Computed values

## monoclinic Al1 Br6 Rh1 [C2]
rVV10 results
remark: without LO-TO splitting
highest optical phonon frequency at Γ: 286 cm^-1

## trigonal Al2 Ga1 In3 N6 [P3m1], (0001) biaxial strain, ε = +1.2%
PET-OMAD-S (machine-learned potential) results
remark: without LO-TO splitting
highest optical phonon frequency at Γ: 756 cm^-1

## orthorhombic Ag2 Ni1 W1 [Pmmm]
SOGGA results
remark: without LO-TO splitting
highest optical phonon frequency at Γ: 252 cm^-1

## La2PSb [P4/mmm]
r²SCAN results
remark: without LO-TO splitting
highest optical phonon frequency at Γ: 161 cm^-1

## orthorhombic Ag1 Au6 Li1 [Cmmm], +1.5% [010] uniaxial strain, lateral dimensions fixed
PBEsol results
remark: without LO-TO splitting
highest optical phonon frequency at Γ: 282 cm^-1

## tetragonal Hf1 Mg1 Sc2 [P4/mmm]
PBEsol results
remark: without LO-TO splitting
highest optical phonon frequency at Γ: 241 cm^-1

## trigonal F6 Fe1 Li1 [P312]
MACE-MPA-0 (machine-learned potential) results
remark: without LO-TO splitting
highest optical phonon frequency at Γ: 492 cm^-1

## cubic As1 Au1 Ca1 Sr1 [F4̄3m]
r²SCAN results
remark: without LO-TO splitting
highest optical phonon frequency at Γ: 158 cm^-1

## KScO2 [P63/mmc]
r2SCAN+D3(BJ)-ATM results
remark: without LO-TO splitting
highest optical phonon frequency at Γ: 619 cm^-1

## cubic Ga1 Nb1 Ni2 [Fm3̄m], same cell size and shape as VNi₂Ga
PET-OMat-S (machine-learned potential) results
remark: without LO-TO splitting
highest optical phonon frequency at Γ: 245 cm^-1

## tetragonal Ag1 Hf1 Mo1 Ti1 [P4mm]
r²SCAN results
remark: without LO-TO splitting
highest optical phonon frequency at Γ: 272 cm^-1

## RbInGeBr6 [P312]
PET-OMat-S (machine-learned potential) results
remark: without LO-TO splitting
highest optical phonon frequency at Γ: 183 cm^-1